At the r²SCAN level, Ag3SbO4 (P-43n, #218) (remark: doubtful) shows a mean bond length at the Sb site for 4-fold coordination of 1.905 Å.

According to r²SCAN, Cs4Mg2Cd2SbAs3 (Fmm2) has a mean bond length at the Sb site for 4-fold coordination of 2.929 Å.

At the HSE level, Al4InAsSb3P (Cm, #8) shows a mean bond length at the Sb site for 4-fold coordination of 2.665 Å and a mean bond length at the P site for 4-fold coordination of 2.477 Å.